{"compound": "Nb6PtGe", "space_group": "Pm-3", "method": "r²SCAN", "μ_0M_s [T]": 0.12, "DOS spin polarization at EF [%]": 14}
{"compound": "MnGa2SbO8", "space_group": "Cmmm", "method": "r2SCAN+U", "μ_0M_s [T]": 0.19, "DOS spin polarization at EF [%]": 94}
{"compound": "CuMnSe2", "space_group": "P-4m2", "method": "r²SCAN", "μ_0M_s [T]": 0.52, "DOS spin polarization at EF [%]": 100}
{"compound": "CrZn12", "space_group": "I4/mmm", "method": "r²SCAN", "μ_0M_s [T]": 0.20, "DOS spin polarization at EF [%]": 8}
{"compound": "BaCr5Se8", "space_group": "C2/m", "method": "r²SCAN", "μ_0M_s [T]": 0.61, "DOS spin polarization at EF [%]": 100}
{"compound": "Ti2Mn", "space_group": "I4/mmm", "method": "r²SCAN", "μ_0M_s [T]": 0.30, "DOS spin polarization at EF [%]": 57}
{"compound": "Sc3Fe2Co7", "space_group": "R-3m", "method": "r²SCAN", "μ_0M_s [T]": 1.01, "DOS spin polarization at EF [%]": -41}
{"compound": "U3CrSb5", "space_group": "P6_3/mcm", "method": "r²SCAN", "μ_0M_s [T]": 0.56, "DOS spin polarization at EF [%]": 70}
{"compound": "Li3UV2S6", "space_group": "C2/m", "method": "r²SCAN", "μ_0M_s [T]": 0.39}
{"compound": "C18H28CuF2N4O6", "space_group": "P-1", "method": "r2SCAN+rVV10", "μ_0M_s [T]": 0.022}
{"compound": "FePd8Au2", "space_group": "C2/m", "method": "r²SCAN", "μ_0M_s [T]": 0.40, "DOS spin polarization at EF [%]": -65}
{"compound": "CsCl-type CoSi", "space_group": "Pm-3m", "method": "r²SCAN", "μ_0M_s [T]": 0.51, "DOS spin polarization at EF [%]": -41}
{"compound": "CaCe2PuN4", "space_group": "Imma", "method": "r²SCAN", "μ_0M_s [T]": 0.54, "DOS spin polarization at EF [%]": 80}
{"compound": "BaScMg2", "space_group": "P4/mmm", "method": "r²SCAN", "μ_0M_s [T]": 0.031, "DOS spin polarization at EF [%]": -11}
{"compound": "NbMn2Al5", "space_group": "I4/mmm", "method": "r²SCAN", "μ_0M_s [T]": 0.48, "DOS spin polarization at EF [%]": -35}
{"compound": "CaMn4O8", "space_group": "C2/m", "method": "r2SCAN+U", "μ_0M_s [T]": 0.96}